Simulation summary

We ran optB88-vdW on Mo6Ta (R-3m, No. 166) and found that its volume is 16.1 Å³/atom.
When Al2In2NAsSb2 (Fmm2) is calculated with DFT-HSE06, the density of states within about 0.2 eV of the Fermi level is 0.034 states/eV per atom.
We ran DFT-r2SCAN on NbZrAs (I4/mmm, No. 139) and found that its lowest optical phonon at the zone centre (negative if imaginary) is 110.5 cm⁻¹.
We ran DFT (LDA) on Au2LiSbS4 (I-4, No. 82) (remark: without LO-TO splitting) and found that its top optical phonon is 413 cm-1.
When La2CdSiO6 (R-3, No. 148) is calculated with EV93, the mean electronic relative permittivity is 4.736, the long-wavelength refractive index (mean over directions) is 2.176 and the birefringence (extraordinary less ordinary index) is -0.071.
We ran DFT-PBEsol on WTi2 (I4/mmm, No. 139) (-1.5% biaxial strain in the (001) plane) and found that its volume is 15.9 Å³/atom.
We ran DFT-r2SCAN on ordered Sn0.5Si0.5O2 (I-4, No. 82) (+1.5% biaxial strain in the (001) plane) and found that its calculated band gap is 3.95 eV.
When Rh4Ti3HfAs4 (P-43m, No. 215) is calculated with DFT-PBEsol (remark: doubtful), the mean electronic relative permittivity is 18.25 and the long-wavelength refractive index (mean over directions) is 4.272.
When MoW3GeSi7 (P4mm, No. 99) is calculated with rVV10, the density of states within about 0.4 eV of the Fermi level is 0.154 states/eV per atom.
When Ba2PI (R3m, No. 160) is calculated with PET-OMAD-S (machine-learned potential), the lowest optical phonon at the zone centre (negative if imaginary) is 49.43 cm⁻¹, the mean lattice thermal conductivity at 300 K is 0.965 W/(m K), the lattice thermal conductivity across the c axis at 300 K is 1.158 W/(m K), the lattice thermal conductivity along the c axis at 300 K is 0.577 W/(m K) and the mean lattice thermal conductivity at 300 K with a single isotope of each element is 0.966 W/(m K).
We ran rev-vdW-DF2 on WSTe (P-3m1, No. 164) (+1.6% biaxial strain in the (0001) plane) and found that its energy relative to the unstrained cell is 6.442 meV/atom and its mean in-plane stress, positive in tension is 3.154 GPa.
When BaAgAsSe3 (P21/m) is calculated with SevenNet-l3i5 (machine-learned potential) (remark: without LO-TO splitting), the top optical phonon is 239 cm-1.
When AuSb (P2_1/m, No. 11) is calculated with DFT-PBEsol, the electron-phonon coupling constant λ is 0.779 and the electrons' mean free path at 300 K is 6.725 nm.
We ran DFT-HSE06 on Cd3SSe2 (P31m) and found that its energy of formation is -0.77 eV/atom.
We ran MACE-MPA-0 (machine-learned potential) on WHf2VC4 (Pmmm, No. 47) and found that its energy of formation is -0.52 eV/atom.
We ran DFT-r2SCAN on Mo4Ta (R-3m, No. 166) and found that its energy of formation is -0.10 eV/atom.